DFT results

| compound | case | method | remark | result |
|---|---|---|---|---|
| H-terminated Ge(111) (one H per surface Ge atom) | etch step (*Ge)SiBr3 + HF(g) + H2O(g) → *GeH + H2O(g) + SiBr3F(g) (HF breaking the last Si-Ge back bond, with H2O as the proton's relay), 1.25 nm² surface cell | RPBE//r2SCAN+rVV10 | r2SCAN+rVV10 missed its lab check on barriers; a higher saddle may lie on the way; the saddle covers only a later part of the step; the saddle covers only part of the step | reverse barrier (from the adsorbed products) 2.43 eV |
| AlN(0001), with three F for every four top Al atoms | etch step *AlF + HCl(g) → *AlF-Cl + H (on 1 N), where Cl is shared with Al (HCl splitting its H-Cl bond), at a site with one Al that starts bonded to F at 1.67, N at 1.91, N at 1.93 and N at 1.93 Å, 1.00 nm² cell | HSE06-D3(BJ)//r2SCAN+rVV10 | not checked against measurements; a higher saddle may lie on the way; a lower path may exist; the molecule first splits at other atoms; the polar slab has an unscreened field; the product isn't quite the equation's; the saddle covers only a later part of the step; the saddle covers only part of the step | reverse barrier (from an intermediate) 1.20 eV |
| clean GaN(10-10) (ε∥ = −1.5%) | reaction NH3(g) → NH2* + H* (dissociative adsorption; NH2 goes to the Ga atom and H to the N atom) at two bonded surface atoms (bare Ga and bare N), 1.28 nm² surface cell | HSE06-D3(BJ)//r2SCAN+rVV10 | r2SCAN+rVV10 missed its lab check on barriers; a state may be no true minimum | reverse barrier 1.22 eV |
| SiO2/Si0.5Ge0.5(001) interface with the Si0.5Ge0.5 strained to Si | Si dangling bond (backed by two Si and one Ge, a centre of the Pb family) near the interface, 0.9 Å into the Si0.5Ge0.5 from interface 1, total charge 0, reaction: Si-H + HF → Si-F + H2 | r2SCAN+rVV10 | one path at one site in one model; the products have a lower arrangement; not checked against measurements | reverse barrier 1.97 eV; reaction energy (final less initial state) -0.46 eV |
| otherwise H-covered 3C-SiC(001)-2×1 | reaction AlCl3(g) → AlCl2* + Cl* (dissociative adsorption) at the two atoms of one dimer (bare Si and bare Si), 1.52 nm² cell | r2SCAN+rVV10 | this method missed its lab check on barriers; a higher saddle may lie on the way; the saddle covers only a later part of the step; the saddle covers only part of the step | reverse barrier 0.13 eV |
| hydroxylated anatase TiO2(001), with 4.7 terminal OH per nm² | reaction OH* + CF3COOH → O2CCF3* + H2O (surface group's replacement), 1.28 nm² cell | RPBE//r2SCAN+rVV10 | not checked against measurements; a higher saddle may lie on the way; the saddle covers only a later part of the step; the saddle covers only part of the step | reverse barrier (from the adsorbed products) -0.11 eV |
| Ga DB backed by three As atoms near the GaAs(110)/HfO2 interface | 1.0 Å into the GaAs from interface 1, the upper (110) face of GaAs against HfO2, total charge 0, reaction: Ga• + H2O → Ga-OH + H | HSE06 | one path at one site in one model; the released atom ends up bonded, not free; may include a change elsewhere in the stack; not checked against measurements | reverse barrier 1.23 eV |
| Si0.5Ge0.5(100) (2×1) reconstruction with one Cl on each atom of the dimers | etch step Cl(g) → Cl (on its neighbour Si), with none of the surface's bonds parted (the first reaction of Cl• near the Ge-Si back bond of (*Si)2(*SiCl)GeCl), near the site: one Si atom starts bonded to Si at 2.35, Ge at 2.38, Ge at 2.40, Ge at 2.40 Å, 1.22 nm² cell | r2SCAN+rVV10 | this method missed its lab check on barriers; another bond may react more easily; its electronic state is in doubt; one random arrangement of the alloy; semilocal DFT tends to lower or remove radicals' barriers; the etchant has already bound at the start; the saddle covers only part of the step; the saddle may be that of another motion | reverse barrier 0.26 eV |
| SiO2 on Si0.75Ge0.25(110) strained to Si | Si dangling bond (backed by three Si, a centre of the Pb family) near the interface, 0.9 Å into the Si0.75Ge0.25 from interface 1, total charge 0, reaction: Si• + H2S → Si-SH + H | r2SCAN+rVV10 | one path at one site in one model; the bonds that change differ from those named; the released atom ends up bonded, not free; the products have a lower arrangement; not checked against measurements | reverse barrier 0.49 eV |
| NH2/NH-terminated β-Si3N4(0001) (6.0 NH2/nm², 6.0 NH/nm²) | etch step (*N)2(*NH)Zr(NH2) + HF(g) + H2O(g) → (*N)2(*NH)ZrF + H2O(g) + NH3(g) (HF replacing NH2, with H2O as the proton's relay; Zr in place of the reacting Si atom; the site also has a dative bond to *NH), 1.50 nm² surface cell | rev-vdW-DF2//r2SCAN+rVV10 | r2SCAN+rVV10 missed its lab check on barriers; a barrierless path may exist; a higher saddle may lie on the way; the saddle covers only a later part of the step; the saddle covers only part of the step; the saddle may be that of another motion | reverse barrier (from the adsorbed products) 0.20 eV |
| oxygen vacancy near the interface between Al2O3 and As-terminated GaAs(001) | 5.9 Å into the amorphous Al2O3 from interface 1, the upper As-terminated (001) face of GaAs against Al2O3, total charge +1, reaction: H in the O vacancy → the vacancy + H on a nearby anion | HISS | one path at one site in one model; may include a change elsewhere in the stack; the products have a lower arrangement; not checked against measurements | reverse barrier 0.97 eV; reaction energy (final less initial state) 1.90 eV |
| α-cristobalite SiO2(101) surface with 4.9 single silanol groups/nm² | reaction O-H* + Ti(NEtMe)4 → O-Ti(NEtMe)3* + HNEtMe (first ligand exchange), 1.63 nm² supercell | rev-vdW-DF2//r2SCAN+rVV10 | r2SCAN+rVV10 missed its lab check on barriers; a higher saddle may lie on the way; the saddle covers only a later part of the step; the saddle covers only part of the step | reverse barrier (from the adsorbed products) 0.56 eV |
| C adatom sitting over a second-layer C, with a dangling bond and three Si back-bonds, near the nitrided SiO2 interface on polar 4H-SiC faces | 0.5 Å into the amorphous SiO2 from interface 1, the Si face, (0001), of 4H-SiC against nitrided SiO2, total charge +1, reaction: C-H → bare C + H in a nearby bond | HISS | one path at one site in one model; a route with other bond changes is lower; the bonds that change differ from those named; an end point may not be fully relaxed; more than one step, with one saddle converged; the path dips below its end; the same calculation in HSE06 missed its lab check | reverse barrier 0.58 eV |
| bare monoclinic HfO2(-111) | etch step *HfBr + HBr(g) → *HfBr-Br + H (on 1 O), where Br is shared with Hf (HBr splitting its H-Br bond; once the site has reacted with 1 HBr), 1.31 nm² cell | RPBE//r2SCAN+rVV10 | not checked against measurements; the product isn't quite the equation's; the saddle may be that of another motion | reverse barrier (from an intermediate) 0.55 eV |
| a Si dangling bond (backed by two Si and one O) near the interface of HfSiO4 on Si(001) | 0.7 Å into the Si from interface 1, the upper (001) face of Si against HfSiO4, total charge 0, reaction: Si-H + HCl → Si-Cl + H2 | HISS | one path at one site in one model; the products have a lower arrangement; not checked against measurements | reverse barrier 1.63 eV; reaction energy (final less initial state) -0.80 eV |
| Al0.25Ga0.75N(0001)-2×2, N adatom structure, H-covered | reaction Mg(C5H5)2(g) + H* → MgC5H5* + C5H6(g) (exchange with a surface group; the molecule's C atom bonds to the surface group's H atom, and the rest of the molecule stays on the surface) at a surface N adatom, 1.04 nm² surface cell | rev-vdW-DF2//r2SCAN+rVV10 | not checked against measurements; a higher saddle may lie on the way; one random arrangement of the alloy; the saddle covers only a later part of the step; the saddle covers only part of the step | reverse barrier (from the adsorbed products) 0.55 eV |
| near-interface Ge dangling bond backed by three Ge, GeO2 on Ge(001) | 1.5 Å into the Ge from interface 2, total charge 0, reaction: Ge-H + H2O → Ge-OH + H2 | HSE06 | one path at one site in one model; the products have a lower arrangement; not checked against measurements | reverse barrier 1.51 eV; reaction energy (final less initial state) 0.42 eV |
| terminal O atom attached to only one Hf near the a-HfO2/monolayer WS2 heterointerface | 1.4 Å into the amorphous HfO2 from interface 1, total charge 0, reaction: O-H → bare O + H on a nearby anion | r2SCAN+rVV10 | one path at one site in one model; the end is hardly a minimum; not checked against measurements | reverse barrier 0.01 eV; reaction energy (final less initial state) 0.68 eV |